{"compound": "oxygen vacancy near the a-HfO2/a-SiO2 interface (model 2)", "system": "within non-crystalline HfO2, 1.0 Å from interface no. 1", "method": "TASK", "remark": "one site in one model; shallow levels aren't counted; a lower structure may be missing", "stable charge state at the a-HfO2 VBM [e]": 2, "stable defect charge for the Fermi level at the bottom of the conduction band of amorphous HfO2 [e]": 0.00}
{"compound": "O vacancy with added F near the amorphous HfO2/amorphous Al2O3 interface", "system": "within non-crystalline HfO2, 1.9 Å from interface no. 1", "method": "r2SCAN", "remark": "one site in one model; shallow levels aren't counted; a nearby site is lower; a lower state of another sort isn't counted", "stable charge state at the a-HfO2 VBM [e]": 1, "stable defect charge for the Fermi level at the bottom of the conduction band of amorphous HfO2 [e]": -1}